Gd3LuTi4O14 (R-3m)
functional: r²SCAN
enthalpy of formation: -3.6 eV atom⁻¹

CdMg<sub>3</sub>S<sub>4</sub> (Pmn2<sub>1</sub>, orthorhombic)
functional: r²SCAN+rVV10
enthalpy of formation: -1.4 eV atom⁻¹

Cu2HgGeTeSe3 (Cm)
functional: r²SCAN+rVV10
enthalpy of formation: -0.2 eV atom⁻¹

Zr<sub>5</sub>Hf<sub>2</sub>B<sub>4</sub>N<sub>4</sub> (R-3m, rhombohedral)
functional: GGA-PBEsol
enthalpy of formation: -1.5 eV atom⁻¹

HfGeTe (P4/nmm, tetragonal)
functional: r²SCAN
enthalpy of formation: -0.8 eV atom⁻¹

RaSr<sub>2</sub>O<sub>6</sub> (C2/m, monoclinic)
functional: r²SCAN
enthalpy of formation: -2.0 eV atom⁻¹

AlCoO<sub>3</sub> (R-3, rhombohedral)
functional: r²SCAN
enthalpy of formation: -2.3 eV atom⁻¹

BiTe2 (R-3m)
functional: rev-vdW-DF2
enthalpy of formation: -0.1 eV atom⁻¹

PdNiCa<sub>2</sub>Ge<sub>2</sub> (P-4m2, tetragonal)
functional: r²SCAN
enthalpy of formation: -0.6 eV atom⁻¹

VTa<sub>2</sub>O<sub>6</sub> (P4<sub>2</sub>/mnm, tetragonal)
functional: r²SCAN+rVV10
enthalpy of formation: -3.0 eV atom⁻¹

willemite (Zn<sub>2</sub>SiO<sub>4</sub>)
functional: r²SCANh
enthalpy of formation: -2.3 eV atom⁻¹
experiment: formation enthalpy -1636.7 kJ/mol (298 K)

Re<sub>5</sub>W<sub>3</sub>Zr<sub>4</sub> (Pm, monoclinic)
functional: r²SCAN
enthalpy of formation: -0.3 eV atom⁻¹

ScBaO<sub>2</sub> (P4/nmm, tetragonal)
functional: r²SCAN
enthalpy of formation: -2.9 eV atom⁻¹

V4P3S (P63/mmc), no spin
functional: r²SCAN
enthalpy of formation: -0.9 eV atom⁻¹

CoCrB<sub>8</sub> (P2<sub>1</sub>2<sub>1</sub>2, orthorhombic)
functional: r²SCAN
enthalpy of formation: -0.1 eV atom⁻¹

NbTiTe<sub>4</sub> (C2/m, monoclinic)
functional: r²SCAN+D4
enthalpy of formation: -0.7 eV atom⁻¹